Compound & Case & Functional & Remark & C_Q(¹⁷O) [MHz] \\
\hline
amorphous InGaZnO₄ with a low mass density of 5.53 g cm⁻³ & O atom (bonded to 1 Ga and 3 Zn at 1.83 to 2.23 Å), no defects, quench #5 & HSE06 on r2SCAN geometries & such values missed their lab check; a learned potential made the glass & -2.55 \\